| compound | symmetry | system | method | remark | result |
|---|---|---|---|---|---|
| UAgAl | P6$_3$/mmc, no. 194 | - | SevenNet-l3i5 (machine-learned potential) | - | compression modulus 95 GPa |
| MgNi2O5 | Cmcm | no spin | vdW-DF | doubtful: it includes the strain energy of another functional's geometry | total energy minus that of the run with ferromagnetic starting moments 113.2 meV per Ni atom |